At the LAK level, a Cl-on-S substitution in CrS2 in Pa-3 (12.5% Cl) shows an electronic density of states near the Fermi level (within about 0.4 eV) of 0.139 states/eV per atom, a spin polarization around the Fermi energy of 73.05 %, a net μ_spin per cell of 9.018 μB and a highest spin moment of any atom of 2.946 μB.
According to HISS, Ti2B in C2/m has an electronic density of states near the Fermi level (within about 0.4 eV) of 0.384 states/eV per atom.
At the PBEsol level, RhAg2Au6 in Immm shows an electronic density of states near the Fermi level (within about 0.4 eV) of 0.536 states/eV per atom and a ΔH_mix relative to RhAu8 (I4/mmm) and RhAg8 (I4/mmm) of -37.70 meV per atom.
According to LDA, a neutral Ni-on-Zr antisite defect in Zr3PdNiCuAl3 in P-6 (27-atom cell) has an electronic density of states near the Fermi level (within about 0.4 eV) of 0.673 states/eV per atom.
According to HSE06, a neutral Ta vacancy (site 2 of 3) in Ta5Nb6Pd in Immm (24-atom cell) has an electronic density of states near the Fermi level (within about 0.4 eV) of 0.829 states/eV per atom.
At the LDA level, Ti4Si2CdSb5 in C2 (close pair) shows an electronic density of states near the Fermi level (within about 0.4 eV) of 0.588 states/eV per atom.
At the OFR2 level, an Y-on-La substitution in La3IrIn3Sn2 in P-62m (16.7% Y) shows an electronic density of states near the Fermi level (within about 0.4 eV) of 0.406 states/eV per atom.
According to r²SCAN, a neutral Co vacancy defect (next to 6 Co, 2 Ru and 4 Ta) in Ta2Ru3Co3 in P4mm (32-atom cell) has an electronic density of states near the Fermi level (within about 0.4 eV) of 1.054 states/eV per atom.
At the vdW-DF2 level, a neutral native Sn interstitial in AuSn5Sb4 in I4/mmm (30-atom cell) shows an electronic density of states near the Fermi level (within about 0.4 eV) of 0.486 states/eV per atom.
At the MGGAC level, Fe2TlSe2 in I4/mmm shows an electronic density of states near the Fermi level (within about 0.4 eV) of 0.548 states/eV per atom, a spin polarization around the Fermi energy of -91.29 % and a highest spin moment of any atom of 3.290 μB.
According to PBEsol, Ge substituting for Pt in Pt2In3 in P-3m1 (1 in 12) has an electronic density of states near the Fermi level (within about 0.4 eV) of 0.299 states/eV per atom.
At the LDA level, a F-on-O substitution (site 1 of 3) in YIrO5 in C2/c (1 in 20) shows an electronic density of states near the Fermi level (within about 0.4 eV) of 0.602 states/eV per atom.